LiCd2BrCl4 (space group Cm) was studied in r²SCAN, of the electrons alone, at long wavelengths, where its birefringence equals 0.095 and its refractive index equals 1.819.
Within r2SCAN meta-GGA, CaPbO3 (space group Pnma) is found to have an electronic permittivity of 5.42, a lowest optical vibration at Γ of -14 cm⁻¹ and a highest vibration at Γ, with the longitudinal shift of 622 cm⁻¹.
Within r2SCAN meta-GGA, LuFe2B2 (space group I4/mmm) (NM calculation) is found to have a shear modulus of 86.8 GPa and a Young's modulus of 209 GPa.
YRh2Pb (space group Fm-3m) was studied in r2SCAN meta-GGA, where its largest atomic moment equals 0.41 μB, its magnetisation equals 0.13 T, its size of the spin polarisation at Fermi level equals 26 % and its lead of parallel spins over the best other order equals 16 meV per magnetic atom.
Within HSE06 hybrid DFT, Cd2SiO4 (space group I-42m) is found to have an energy of formation of -1.91 eV per atom.
Li2Tm2Ag4Zn (space group C2/m) was studied in a learned potential, quasi-harmonic to first order, on a structure that the potential relaxed and DFT didn't, where its mean linear thermal expansion at 300 K by a learned potential equals 20.2 10⁻⁶/K, its mean Grüneisen parameter at 300 K by a learned potential equals 1.86 and its thermal pressure coefficient at 300 K by a learned potential equals 3.93 MPa/K.
Within r2SCAN meta-GGA, MgBeC (space group P4/nmm) is found to have an energy of formation of 0.04 eV per atom.
Within Boltzmann equation in r²SCAN, Na3SbO4 (space group P2/c) is found to have a mean lattice thermal conductivity in r2SCAN at 300 K of 3.36 W/(m K).
SrCaNF (space group R3m) was studied in r2SCAN meta-GGA, where its net moment equals 0.00 μB per atom.
Within r2SCAN meta-GGA, InZrS2 (space group P6_3/mmc) is found to have a volume of 23.7 Å³ per atom.
Sc2TlC (space group P6_3/mmc) was studied in phonons alone in PBEsol, at 300 K, where its mean free path of electrons at 300 K equals 13.2 nm.
Within HSE06 hybrid DFT, Li5AlS4 (space group P2_1/m) is found to have an energy of formation of -1.44 eV per atom.
Within r2SCAN meta-GGA, Na2PtO2 (space group Immm) is found to have a mean electron mass of 1.00 electron masses.
Within r2SCAN meta-GGA, TlAgF2 (space group Pmmn) is found to have a density of 8.56 g/cm³, an energy above competing phases of 61 meV/atom and a cohesive energy of 3.17 eV/atom.
Within phonons alone in PBEsol, with the spins held in order, at 300 K, W2MoMnB4 (space group Pmm2) is found to have a phonon-limited mean free path of electrons at 300 K of 6.0 nm and a phonon-limited resistivity at 300 K of 19.44 μΩ cm.
LiMg2Si (space group Fm-3m) was studied in r2SCAN meta-GGA, where its net moment equals 0.00 μB per atom.